| crystal | symmetry | system | theory | result |
|---|---|---|---|---|
| SnGe2C4Si | I-4, #82 | - | DFT-r2SCAN | threshold energy for strong absorption (10 per micrometer) 3.981 eV; R at 589 nm 24.13 %; real refractive index (589 nm) 2.931; extinction coefficient at 589 nm 0.006; real refractive index (193 nm) 3.465; extinction coefficient at 193 nm 2.877 |
| CoNi5 | P-6m2 | (11-20) surface, 3.7 Å film | DFT-PBEsol | WF 4.58 eV |